{"formula": "Fe", "case": "(0001) thin film, about 8 Å thick", "xc": "DFT (PBEsol)", "remark": "doubtful", "magnetic moment per atom [μB per atom]": 0.5}
{"formula": "Ge1 Ni5 (110) surface", "sg": "Cmme", "case": "4.0 Å film", "xc": "BEEF-vdW", "magnetic moment per atom [μB per atom]": 0.3}
{"formula": "Co4 Mg1 Y1", "sg": "F-43m", "xc": "LAK", "magnetic moment per atom [μB per atom]": 1.0}
{"formula": "Cr1 Pd3 Pt1", "sg": "Cm", "xc": "r2SCAN meta-GGA", "magnetic moment per atom [μB per atom]": 0.7}
{"formula": "PtPd8Sn2", "case": "(001) film, about 12 Å thick (on the ordered crystal's own axes), with Ni for the outermost Pd", "xc": "HSE06 hybrid DFT", "magnetic moment per atom [μB per atom]": 0.3}
{"formula": "ilmenite NiTiO3", "sg": "R-3", "case": "(11-20) surface, 10.0 Å film", "xc": "HSE06 hybrid DFT", "remark": "not the ground state", "magnetic moment per atom [μB per atom]": 0.4}
{"formula": "MoFe4", "sg": "I4/m", "case": "(110) surface, 13.5 Å film", "xc": "r2SCAN meta-GGA", "remark": "doubtful", "magnetic moment per atom [μB per atom]": 1.9}
{"formula": "Cu4 Ni3", "sg": "C2/m", "xc": "r²SCAN+rVV10", "magnetic moment per atom [μB per atom]": 0.2}
{"formula": "Fe8 Mn1 (110) surface", "sg": "I4/mmm", "case": "17.7 Å film", "xc": "DFT (PBEsol)", "magnetic moment per atom [μB per atom]": 2.0}
{"formula": "Fe5C2", "sg": "C2/c", "case": "(001) surface, 9.7 Å film", "xc": "DFT (PBEsol)", "magnetic moment per atom [μB per atom]": 1.2}
{"formula": "PbFCl-type NdSF (100) surface", "case": "3.9 Å film", "xc": "DFT (PBEsol)", "magnetic moment per atom [μB per atom]": 1.0}
{"formula": "Co2 Pt1 (110) surface", "sg": "I4/mmm", "case": "3.7 Å film", "xc": "HSE06 hybrid DFT", "magnetic moment per atom [μB per atom]": 1.6}